Simulation summary

| crystal | symmetry | case | method | result |
|---|---|---|---|---|
| Mo2Cr | P-3m1 | - | r2SCAN meta-GGA | lattice parameter a 4.315 Å; length of lattice vector c 2.667 Å |
| Cd4Hg3Te7 | Cm | Cl at the Te position (site 1 of 7), on 1 of 21 sublattice sites | r2SCAN meta-GGA | lattice parameter a 8.072 Å; b 4.671 Å; length of lattice vector c 26.57 Å; relative change in volume per atom 0.714 % |
| Sc2In3AlN6 | Pmm2 | O at the N position (site 4 of 6), on 1 of 12 sublattice sites | r2SCAN meta-GGA | lattice parameter a 3.176 Å; b 4.585 Å; length of lattice vector c 9.602 Å; average nearest-neighbor distance at the 6-coordinate dopant site 2.318 Å; relative change in volume per atom 0.956 % |
| chalcopyrite copper gallium telluride | - | Zr at the Cu position, on 1 of 8 sublattice sites | r2SCAN meta-GGA | lattice parameter a 6.106 Å; length of lattice vector c 12.17 Å; average nearest-neighbor distance at the 4-coordinate dopant site 2.806 Å; relative change in volume per atom 3.775 % |